Computed values

compound, space group, case, theory, remark, DOS near E_F (about ±0.4 eV) [states/eV per atom]
Li6CdIn5, P3m1, -2.4% biaxial strain in the (0001) plane, PBE+D3(BJ), doubtful, 0.135
trigonal Si6CGe5, P3m1, -, r2SCAN meta-GGA, -, 0.063
orthorhombic Ni3PdSi8, Cmmm, -, DFT (PBE), -, 0.296
tetragonal Co9NbTa2, P4/mmm, at 15 GPa, r2SCAN meta-GGA, -, 0.896